First-principles data

crystal, space group, functional, result, lab value
Mo4O14Zr, P-1, rev-vdW-DF2, formation energy from the elements -2.27 eV per atom, -
Cs2S4SiSr, I-42m, r²SCAN, formation energy from the elements -1.49 eV per atom, -
AuCl6Ge2Li(11-1) surface, P1, r²SCAN, specific surface energy 0.06 J/m2, -
ZrO2, Pca21, r²SCAN, ρ_calc 5.99 g/cc; energy relative to the most stable decomposition products 17 meV/atom; E_coh per atom 7.52 eV per atom, "ZrO2 (phase not stated): density 5.76 g/cm³, cohesive energy 7.7 eV per atom (heat of atomization, solid oxide)"